Simulation summary

* dissociation of ZrCl3(NSi2H6) into ZrCl2(NSi2H6) and Cl in the gas phase: PBE0-D3(BJ)//ωB97X-D3(BJ) (remark: not checked against measurements) bond dissociation energy at 0 K 4.95 eV
* amorphous In-Ga-Zn-O (In:Ga:Zn = 2:3:1), O atom (neighbours Ga at 1.96 Å (which has 4 O), Ga at 2.00 Å (5 O), Zn at 2.01 Å (4 O), In at 2.31 Å (6 O); 2.58 Å from the defect) at interstitial H (charge 0; as H on metal; nearest metals Zn at 1.9 Å, Zn at 1.9 Å, In at 2.8 Å, In at 3.0 Å and Ga at 3.2 Å): DFT (r2SCAN) (remark: a learned potential made the glass; this form is never the stable one in HSE06) l = 0 component of the spin population in the atom's PAW augmentation sphere 0.004 electrons, l = 1 projected spin population in the atom's PAW augmentation sphere 0.075 electrons
* gas-phase ion-pair formation e⁻ + Ru(PhEt)(chd) → Ru(chd)⁻ + PhEt⁺ + e⁻, PhEt: ethylbenzene, chd: 1,3-cyclohexadiene: PBE0-D3(BJ)//ωB97X-D3(BJ) (remark: not checked against measurements) thermodynamic energy threshold E_thr at 0 K 11.24 eV
* slab model of the orthorhombic Pca21 Hf0.5Zr0.5O2 (001) surface (free-standing, 2 cation layers), polar c axis, alternating Hf and Zr planes, 2 O per 26 Å² cell on each surface replaced by 2 F apiece, surfaces labeled by the as-cut polarization: r2SCAN+rVV10 (remark: not checked against measurements; the film left that phase as it relaxed, and what it became depends on the search) average bond length of 2-fold coordinated F at the negative polar surface 2.11 angstrom, average Bader charge of 2-fold cation-coordinated fluorine at the negatively polarized surface -0.74 e, average bond length of 3-fold coordinated O at the negative polar surface 2.07 angstrom, average Bader charge of 3-fold cation-coordinated oxygen at the negatively polarized surface -1.28 e
* amorphous InGaZnO4 (cooled at 270 K/ps), O atom (bonded to 1 In, 1 Ga and 1 Zn; 3.19 Å from the defect) at interstitial H (charge +1; as a hydroxyl; nearest metals Zn at 2.6 Å, In at 2.6 Å, In at 2.7 Å, Ga at 3.4 Å and Ga at 3.4 Å): HSE06 on r2SCAN geometries (remark: such values missed their lab check; a learned potential made the glass) NQCC C_Q for ¹⁷O 5.18 MHz
* gas-phase dissociative ionization e⁻ + ZnCp → Zn⁺ + Cp + 2 e⁻: CCSD(T)//ωB97X-D3(BJ) (remark: not checked against measurements) thermodynamic energy threshold E_thr at 0 K 10.32 eV
* the gas-phase dissociative ionization e⁻ + IrF5 → IrF4 + F⁺ + 2 e⁻: B2GP-PLYP-D3(BJ)//ωB97X-D3(BJ) (remark: not checked against measurements; includes a large, rough spin-orbit shift) thermodynamic energy threshold E_thr at 0 K 19.29 eV
* CCHCCHCH(C)O adsorbed on the Ru (10-15) facet: rev-vdW-DF2 net charge of the adsorbed species by Bader analysis -1.85 e, adsorption-induced work function change at a coverage of one adsorbate per 1.35 nm² -0.14 eV, highest unscaled harmonic adsorbate frequency ω_max 2985 cm-1
* silicon (100) surface in the 2×1 reconstruction with one fluorine atom bonded to each dimer atom, In atom (in C2H6In; bonded to 2 C, and to F of the surface) of reacted InMe3 (split into C2H6FIn (with F from the slab, with no bond to the surface) and CH3 (on Si)), 0.85 nm⁻² coverage: HSE06 ΔSCF on r2SCAN+rVV10 geometries (remark: not checked against measurements; other products may be lower) In 3d5/2 BE shift (ref. In with 3 C neighbors in InMe3 gas) 0.72 eV
* the Σ97 (940)[001] symmetric tilt grain boundary in fcc Al: LAK + Landauer transport (remark: the same calculation in r2SCAN missed its lab check) RA product 0.429 fΩ m², mean electron reflectivity 37.3 %, ballistic Landauer conductance per unit area 0.8710 ×10¹⁵ S/m²
* the gas-phase dissociative ionization e⁻ + PtS → Pt + S⁺ + 2 e⁻: ωB97M-V//ωB97X-D3(BJ) (remark: not checked against measurements; includes a large, rough spin-orbit shift; a ground state's spin is unsure) thermodynamic energy threshold E_thr at 0 K 14.08 eV
* freestanding anatase-phase (I41/amd) TiO2 nanosheet with (100) faces and 8 cation layers, 4 × (NH in place of O) per 72 Å² on each face, 2×1 supercell: r2SCAN+rVV10 (remark: not checked against measurements; sensitive to the arrangement of H; the k-mesh can miss a band edge) depth of the bulk conduction band minimum below the mean vacuum level of the two faces 4.10 eV
* gaseous SiOCl, name: chlorooxosilicon: ωB97X-D3(BJ) harmonic frequency ω_1 (of 3 modes, lowest first) 243 cm-1, harmonic frequency ω_2 (of 3 modes, lowest first) 533 cm-1, harmonic frequency ω_3 (of 3 modes, lowest first) 1212 cm-1
* non-crystalline Ga-Zn oxide of metal composition Ga:Zn = 1:5, O atom (bonded to 1 Ga and 3 Zn; 3.02 Å from the defect) at interstitial H (charge -1; as H on metal; nearest metals Zn at 1.6 Å, Zn at 1.7 Å, Zn at 3.2 Å, Zn at 3.2 Å and Zn at 3.2 Å): HSE06 on r2SCAN geometries (remark: such values missed their lab check; a learned potential made the glass; usually not the lowest form at this charge; the sign means little, as η is near 1) NQCC C_Q for ¹⁷O 2.86 MHz
* gas-phase dissociative electron attachment e⁻ + SbCl2(NHMe) → SbCl(NHMe)⁻ + Cl: r2SCAN-D4//ωB97X-D3(BJ) (remark: not checked against measurements) thermodynamic energy threshold E_thr at 0 K 2.11 eV
* single Nb adatom on the Nb(110) surface: r2SCAN+rVV10 (remark: functionals disagree on its spin) shortest interatomic distance to Nb at the equilibrium adsorption site (lowest in energy) 2.52 angstrom, vertical distance above the outermost atom of the clean surface, at the minimum-energy site 1.79 angstrom, Bader charge at the preferred adsorption site -0.10 e, size of the adatom's Hirshfeld spin moment at its lowest-energy binding site 1.05 μ_B
* bare Rh(111), surface Rh atom (bonded to H and 9 Rh, and to C of the adsorbate; level with the adsorbate-free surface's top heavy atom) beside reacted SiMe3Cl (split into C2H6Si (on Rh), CH3 (on Rh) and Cl (on Rh)), coverage 1.01 per nm²: RPBE ΔSCF on r2SCAN+rVV10 geometries (remark: its lab check passed, but had no case like this; other products may be lower) binding energy of the Rh 3d5/2 photoemission line (zero at the Fermi level, calibrated using one measured line) 307.04 eV, Rh 3d5/2 BE shift from the substrate signal -0.18 eV
* interstitial hydrogen near the 4H-SiC(1-100)/SiO2 interface, 1.8 Å from interface 1 in a-SiO2, bonded to 1 O for q = +1 and to 1 O for q = -1: hybrid DFT (HSE06) (remark: one site in one model; the H stays a proton, with its electrons on the stack's own atoms) M_tot (spin) for charge state -1 0.00 μ_B, nearest-neighbour distance of the H atom (H–O), q = -1 1 angstrom, IAO charge of the H atom, charge state -1 0.36 e
* the reaction Mo(OH)Cl4* → MoOCl4* + H* on Si-terminated Mo3Si(110): r2SCAN+rVV10//rev-vdW-DF2 (remark: this method puts whole depositions too far uphill) ΔE_rxn (species adsorbed separately) 0.21 eV
* free pair of neutral sulfur and iron atoms, unrestricted formalism, lowest electronic state obtained: scalar-relativistic r2SCAN difference between the numbers of majority- and minority-spin electrons at 1.1 Å 4, difference between the numbers of majority- and minority-spin electrons at 1.2 Å 4, difference between the numbers of majority- and minority-spin electrons at 1.3 Å 4, difference between the numbers of majority- and minority-spin electrons at 1.4 Å 4, difference between the numbers of majority- and minority-spin electrons at 1.5 Å 4, difference between the numbers of majority- and minority-spin electrons at 1.6 Å 4
* W(110) (clean surface), tetrakis(dimethylamido)hafnium adsorbed on a full inhibitor layer of aniline (bound by aniline → C6H6N* + ½ H2; 2.0 per nm²), less one molecule per cell,, A = 1.48 nm², P = 10 Pa: transition-state theory on r2SCAN+rVV10 (remark: not checked against measurements; with estimated vibrations) log10 of the equilibrium fractional coverage of the molecular (non-dissociated) precursor state at 250 °C, ignoring its reactions 0.0
* Ir_1 on Cu(111): r2SCAN+rVV10 (remark: this method missed its lab check on metal adatoms) adatom adsorption energy, E_ads = E(slab+atom) − E(slab) − E(atom) -4.190 eV
* amorphous Al2O3 with a surface OH density of 7.2 nm⁻², O atom (bonded to C and Hf; accepting an H bond from O; one of 2 alike) of intact adsorbed Hf(OMe)4, 0.90 nm⁻² coverage: PBEsol ΔSCF on r2SCAN+rVV10 geometries (remark: its lab check passed, but had no case like this; one small patch, and a learned potential made the glass; the surface is metastable, as it has a lower form; partly dissociated, with a bond stretched by over 18%; a bond of the surface opens) binding energy Eb of the oxygen 1s level with respect to the vacuum level of the surface without adsorbates (calibrated to one measured line) 535.92 eV, O 1s BE shift from the substrate signal -0.13 eV
* IrAl [Pm-3m], unsupported (110) film with a thickness of 1.48 nm, made, 7-atomic-layer-thick film: RPBE on rescaled r2SCAN geometries (remark: not checked against measurements) E − E_bulk per atom at 0 K 0.188 eV/atom, energy relative to bulk, normalised to the nominal surface area (T = 0 K) 1.62 J m⁻²